* Zr(NMe2)4 adsorbed on bare Co(0001), coverage 0.68 × 10¹⁴ cm⁻², molecular state: vdW-DF2 shortest bond from adsorbate Zr to surface Co 2.99 Å